Computed values

DFT (r2SCAN) gives Al4Ni15V in P4/mmm a per-atom electron population of the occupied V(3d) states of 3.9, an EF-referenced center of mass of the occupied V 3d partial DOS of -2.88 eV, a per-atom electron population of the occupied Ni(3d) states of 8.9, an EF-referenced center of mass of the occupied Ni 3d partial DOS of -2.11 eV, a per-atom electron population of the occupied Al(3p) states of 2.4 and an EF-referenced center of mass of the occupied Al 3p partial DOS of -4.36 eV.
DFT (r2SCAN) gives CNZr6 in P-31c (remark: metallic, and in good metals electrons carry most of the heat) a B/G of 2.26, a longitudinal acoustic velocity of 5.76 km/s, a transverse elastic wave velocity vt of 3.04 km/s, a mean sound speed of 3.40 km/s, a θD of 381 K and a minimum lattice thermal conductivity of 0.93 W m-1 K-1.
r2SCAN+U+rVV10 predicts that Cl8Ga2Mn3 in C2/m has a closest Mn–Cl contact distance of 2.51 Å and a closest Ga–Cl contact distance of 2.79 Å.
DFT (r2SCAN) predicts that La2O7Sc2Sr in I4/mmm has a closest Sc–O contact distance of 2.03 Å, a closest La–O contact distance of 2.28 Å and a closest Sr–O contact distance of 2.87 Å.
DFT (r2SCAN) gives BaCu2Se3 in P21/m an optical reflectivity R at 450 nm of 25 %, an optical reflectivity R at 550 nm of 30 %, an optical reflectivity R at 633 nm of 32 % and an optical reflectivity R at 650 nm of 32 %.
DFT (r2SCAN) gives Al2CoRu in P4/mmm (remark: metallic, and in good metals electrons carry most of the heat) a B/G of 1.40, a longitudinal acoustic velocity of 6.96 km/s, a transverse elastic wave velocity vt of 4.21 km/s, a mean sound speed of 4.65 km/s, a θD of 597 K and a minimum lattice thermal conductivity of 1.6 W m-1 K-1.
DFT (r2SCAN) predicts that BaF6Te in P21/c has an EFG Vzz (Ba) of 5.35 ×10²¹ V/m², a ηQ(Ba) of 0.61, a magnitude of CQ(Ba) of 30.5 MHz, a highest ν_NQR(Ba) of 16.2 MHz, an EFG Vzz (Te) of -34.4 ×10²¹ V/m² and a ηQ(Te) of 0.03.
DFT (r2SCAN) predicts that Au4MnZn5 in P4/mmm has a Mn spin moment magnitude (with SOC) of 3.96 Bohr magnetons.
DFT (r2SCAN) predicts that Ag2La3Zn7 in R-3m has an average net Bader charge per La atom of 1.24 e, an average net Bader charge per Ag atom of -0.55 e and an average net Bader charge per Zn atom of -0.37 e.
r2SCAN+rVV10 gives LiBC2O4F2·2H2O in P21/c a formation energy of -1.7 eV atom⁻¹.
DFT (r2SCAN) predicts that WCr4 in I4/m (remark: metallic, and in good metals electrons carry most of the heat) has a B/G of 1.15, a longitudinal acoustic velocity of 5.58 km/s, a transverse elastic wave velocity vt of 3.54 km/s, a mean sound speed of 3.89 km/s, a θD of 489 K and a minimum lattice thermal conductivity of 1.3 W m-1 K-1.
DFT (r2SCAN) gives AuNi2Y2 in P4/mbm a bulk resistivity times mean free path along the axis where the product is largest of 13.4 ×10⁻¹⁶ Ω m².